DFT results

Compound & System & Method & Remark & Result \\
\hline
amorphous In-Zn oxide (In:Zn = 5:1) & In atom (bonded to 4 O and 1 H; to 6 O without the defect; 1.90 Å from the defect) at interstitial H (charge -1; as H on metal; nearest metals Zn at 1.6 Å, In at 1.9 Å, In at 2.9 Å, Zn at 3.1 Å and In at 3.5 Å) & HSE06 on r2SCAN geometries & such values missed their lab check, which had only other elements; a learned potential made the glass; usually not the lowest form at this charge & ¹¹⁵In NQCC (C_Q) 372 MHz \\
amorphous InGaZnO4 (cooled at 270 K/ps) & In atom (bonded to 5 O; to 6 O without the defect; 3.33 Å from the defect) at an O vacancy holding two H (charge +2; as one H on metal and a hydroxyl; the missing O was bonded to 2 In and 2 Zn; nearest metals Zn at 1.7 Å, Zn at 1.9 Å, In at 2.9 Å, In at 3.4 Å and Ga at 3.5 Å) & r2SCAN & such values missed their lab check, which had only other elements; a learned potential made the glass; includes a lasting rearrangement of the glass & ¹¹⁵In NQCC (C_Q) -308 MHz; electric field gradient asymmetry parameter 0.33 \\
amorphous phase of In-Ga-Zn-O with 4:2:3 cation stoichiometry & In atom (bonded to 5 O; to 6 O without the defect; 2.31 Å from the defect) at an O vacancy (charge 0; the missing O was bonded to 2 In and 1 Ga; nearest metals Ga at 1.4 Å, In at 1.8 Å, In at 2.3 Å, Zn at 2.7 Å and Zn at 3.4 Å) & LAK on r2SCAN geometries & such values missed their lab check, which had only other elements; a learned potential made the glass & ¹¹⁵In NQCC (C_Q) 213 MHz \\
amorphous phase of In-Ga-Zn-O with 3:1:2 cation stoichiometry & In atom (bonded to 5 O; to 6 O without the defect; 2.10 Å from the defect) at an O vacancy (charge 0; the missing O was bonded to 3 In; nearest metals In at 1.8 Å, In at 1.8 Å, In at 2.1 Å, Ga at 3.6 Å and Zn at 3.7 Å) & r2SCAN & such values missed their lab check, which had only other elements; a learned potential made the glass & ¹¹⁵In NQCC (C_Q) -167 MHz; electric field gradient asymmetry parameter 0.70 \\
amorphous phase of In-Ga-Zn-O with 3:1:1 cation stoichiometry & In atom (bonded to 5 O at 2.08 to 2.36 Å), quenched, defect-free, sample ID 4 & LAK on r2SCAN geometries & such values missed their lab check, which had only other elements; a learned potential made the glass & ¹¹⁵In NQCC (C_Q) -168 MHz \\
amorphous In-Ga mixed oxide with a molar In-to-Ga ratio of 2:1 & In atom (bonded to 7 O at 2.17 to 2.42 Å), quenched, defect-free, sample ID 2 & HSE06 on r2SCAN geometries & such values missed their lab check, which had only other elements; a learned potential made the glass & ¹¹⁵In NQCC (C_Q) -194 MHz \\
amorphous phase of In-Ga-Zn-O with 4:1:1 cation stoichiometry & In atom (bonded to 6 O; 3.96 Å from the defect) at an O vacancy (charge 0; the missing O was bonded to 3 In and 1 Zn; nearest metals In at 1.9 Å, In at 2.0 Å, In at 2.4 Å, Zn at 2.7 Å and Ga at 3.6 Å) & HSE06 on r2SCAN geometries & such values missed their lab check, which had only other elements; a learned potential made the glass; it may ionize in a larger cell & ¹¹⁵In NQCC (C_Q) -214 MHz \\
amorphous In-Ga oxide (In:Ga = 1:5) & In atom (bonded to 5 O; 3.96 Å from the defect) at an O vacancy holding two H (charge +2; as one H on metal and a hydroxyl; the missing O was bonded to 3 Ga; nearest metals Ga at 2.0 Å, Ga at 2.2 Å, Ga at 2.6 Å, Ga at 3.2 Å and Ga at 3.4 Å) & LAK on r2SCAN geometries & such values missed their lab check, which had only other elements; a learned potential made the glass & ¹¹⁵In NQCC (C_Q) -172 MHz \\
amorphous In-Ga-Zn oxide (In:Ga:Zn = 2:1:2) & In atom (bonded to 5 O; to 6 O without the defect; 2.58 Å from the defect) at an O vacancy holding one H (charge +1; as H on metal; the missing O was bonded to 3 In; nearest metals In at 2.1 Å, In at 2.1 Å, In at 2.6 Å, In at 3.3 Å and Zn at 3.5 Å) & r2SCAN & such values missed their lab check, which had only other elements; a learned potential made the glass & ¹¹⁵In NQCC (C_Q) -309 MHz; electric field gradient asymmetry parameter 0.67 \\
amorphous phase of In-Ga-Zn-O with 1:3:2 cation stoichiometry & In atom (with a share of the trapped electrons; neighbours O at 2.12, 2.15 and 2.23 Å; nearest metal Ga at 2.67 Å; 1.44 Å from the defect) at an O vacancy (charge 0; the missing O was bonded to 2 In, 1 Ga and 1 Zn; nearest metals In at 1.4 Å, Ga at 1.6 Å, In at 2.5 Å, Zn at 2.6 Å and Ga at 3.7 Å) & LAK on r2SCAN geometries & such values missed their lab check, which had only other elements; a learned potential made the glass; the sign means little, as η is near 1 & ¹¹⁵In NQCC (C_Q) -322 MHz; electric field gradient asymmetry parameter 0.97 \\
amorphous In-Ga mixed oxide with a molar In-to-Ga ratio of 1:2 & In atom (bonded to 4 O and 1 H; to 5 O without the defect; 1.98 Å from the defect) at interstitial H (charge -1; as H on metal; nearest metals In at 1.8 Å, In at 2.0 Å, Ga at 2.8 Å, In at 3.0 Å and In at 3.6 Å) & r2SCAN & such values missed their lab check, which had only other elements; a learned potential made the glass; usually not the lowest form at this charge; includes a lasting rearrangement of the glass & ¹¹⁵In NQCC (C_Q) -178 MHz; electric field gradient asymmetry parameter 0.69 \\
amorphous In-Zn mixed oxide with a molar In-to-Zn ratio of 1:3 & In atom (bonded to 6 O; 3.92 Å from the defect) at an O vacancy (charge +2; the missing O was bonded to 1 In and 3 Zn; nearest metals Zn at 2.0 Å, Zn at 2.3 Å, In at 2.6 Å, Zn at 2.7 Å and Zn at 3.3 Å) & HSE06 on r2SCAN geometries & such values missed their lab check, which had only other elements; a learned potential made the glass & ¹¹⁵In NQCC (C_Q) -130 MHz \\